## V₂Cr₁₃ (P-1, triclinic)
DFT (r2SCAN) results
nearest-neighbour spacing d(Cr–Cr): 2.55 angstrom
distance between the nearest vanadium and chromium atoms: 2.55 angstrom

## CsRb₂KAu₄ (R-3m, rhombohedral)
DFT (r2SCAN) results
convex hull distance ΔE_hull: 30 meV per atom
E_coh: 2.40 eV atom⁻¹
density ρ: 6.79 g/cm³
DFT+SOC formation energy: -0.248 eV atom⁻¹

## Tl₂SiSe₂S (C2/m, monoclinic)
r2SCAN+rVV10 results
convex hull distance ΔE_hull: 0.0 meV per atom
E_coh: 3.61 eV atom⁻¹
density ρ: 6.24 g/cm³
DFT+SOC formation energy: -0.562 eV atom⁻¹

## RbLiFe₂I₈ (P-3, trigonal)
r2SCAN+U+rVV10 results
cell volume per atom: 38.3 Å3/atom